Computed values

With DFT-HSE06, we obtain for a defect pair of a C dopant on a B site and a Si dopant on a B site in cubic BN (charge +1, spin 1/2, about Cs symmetry, nucleus: B with 4 N at 1.54 to 1.57 Å, 2.32 Å from the atom with the most spin, mean of 2 alike) (remark: this charge is never the stable one) a quadrupole coupling eQVzz/h of ¹¹B of 0.42 MHz, a field-gradient asymmetry η of 0.41, a net spin on the atom (in its Voronoi cell) of 0.021 electrons, a net s spin on the atom (in its PAW sphere) of 0.004 electrons and a net p spin on the atom (in its PAW sphere) of 0.007 electrons.
Calculations on a defect pair of substitutional B and substitutional Mg in cubic diamond (C) (charge 0, spin 1/2, about Cs symmetry, nucleus: B with 3 C at 1.52 Å and 1 Mg at 1.88 Å, part of the defect, 3.24 Å from the atom with the most spin) with r2SCAN on HSE06 geometries yield a quadrupole coupling eQVzz/h of ¹¹B of 4.90 MHz and a net spin on the atom (in its Voronoi cell) of -0.002 electrons.